First-principles data

r²SCAN+D3(BJ) gives TaSn3Te8 [P-3m1] a ρ of 6.869 g cm⁻³, a mean distance to the closest neighbouring atom of 2.908 Å, a cell length a of 4.017 Å, a cell length c of 26.95 Å and a mean Te-site bond distance (CN = 3) of 2.908 Å.
GGA-PBEsol gives Mn4FeAl5 [P4/mmm] an average volume per atom of 12 Å^3/atom.
HSE predicts that MnMoFe2As4 [Pm] has a net spin moment of 1.1 μB per atom.
LDA gives Rb3CrH6 [Fm-3m] a Poisson's ratio νH in the Hill approximation of 0.248, a polycrystalline longitudinal elastic wave velocity vl of 3.975 km s⁻¹, an aggregate shear-wave velocity VS of 2.301 km s⁻¹ and a Debye temperature derived from elastic moduli of 303.4 K.